DFT results

| Formula | System | Theory | Remark | In 3d BE shift vs. the defect-free film's In mean (average of the 7 sites with 5 O as bonded neighbors) [eV] | In 3d BE shift vs. the defect-free film's In mean (average of the 3 sites with 6 O as bonded neighbors) [eV] |
|---|---|---|---|---|---|
| reduced-density amorphous InGaZnO4 (ρ = 4.75 g cm⁻³) | metal atom (of those within 4 Å) whose 1s level changes most at interstitial H (charge +1) | HSE06 ΔSCF on r2SCAN geometries | not checked against measurements; a learned potential made the glass; without the cell's charged background, about 0.2 eV higher per unit of positive charge; some sites include a lasting rearrangement of the glass | 0.39 | 0.36 |